According to DFT (r2SCAN), Co3IrNi [Imm2] has a volume per atom of 11.6 Å³/atom.
At the DFT (PBEsol) level, CsRbSn2O3 [R-3m] shows a frequency of the lowest Γ-point optical mode (negative values denote imaginary frequencies) of 49.65 cm^-1.
At the DFT (PBEsol) level, copper zinc germanium sulfide [Ama2] (-2% biaxial strain in the (001) plane) shows a median energy of optical excitations of 3.845 eV, an energy difference ΔE with respect to the unstrained lattice of 4.819 meV/atom and an average in-plane stress (tensile positive) of -2.068 GPa.
At the DFT (r2SCAN) level, MgSb2SrZn [Cmc2_1] shows a median energy of optical excitations of 3.260 eV.
At the DFT (r2SCAN) level, BeRbSb [P6_3/mmc] shows a volume per atom of 30.0 Å³/atom.
According to DFT (LDA), HfMgTi2Sb2 [I4mm] (remark: doubtful: it includes the strain energy of another functional's geometry) has an E_f of -0.43 eV per atom.
When unstrained NaF (Fm-3m) is measured, the band gap is 11.5 eV. At the DFT (PBEsol) level, rock-salt sodium fluoride [Fm-3m] (-0.8% biaxial strain in the (001) plane) shows a calculated direct gap Eg,dir of 6.247 eV.
At the PET-OMat-S (machine-learned potential) level, AlAu3Mn2 [P4mm] shows an E_f of -0.17 eV per atom.
According to hybrid DFT (HSE06), RhRuZr6 [I4/mmm] (-2.4% biaxial strain in the (001) plane) has a calculated VBM–CBM gap of 0.00 eV.
According to DFT (PBEsol), InNbO4 [C2/c] (on the lattice of BiNbO4) has a median energy of optical excitations of 6.031 eV.
At the hybrid DFT (HSE06) level, CaGePd [P2_1/c] shows a volume per atom of 20.7 Å³/atom.
At the PET-OMat-S (machine-learned potential) level, Co3FePd3 [Cm] shows an E_f of 0.03 eV per atom.
According to DFT (r2SCAN), Nb5Sn2V [P-4m2] (+0.8% biaxial strain in the (100) plane) has a volume per atom of 18.2 Å³/atom.
At the EAM (force field) level, Cu3Mg [Pm-3m] shows an aggregate compressional wave velocity VP of 4.647 km s⁻¹, a vt (polycrystal) of 1.970 km s⁻¹ and an elastic Debye temperature θD of 270.0 K.
At the DFT (r2SCAN) level, BeIn2N4Si [I-42m] shows a calculated density of 5.732 g cm⁻³, a mean nearest-neighbour distance of 1.878 Å, a unit-cell parameter a of 4.493 Å, a c lattice constant of 9.263 Å and an In-site bond length averaged over the 4 nearest neighbours of 2.128 Å.
According to rVV10, Br3HSi [P6_3] (at 2 GPa) has a frequency of the lowest Γ-point optical mode (negative values denote imaginary frequencies) of 49.41 cm^-1.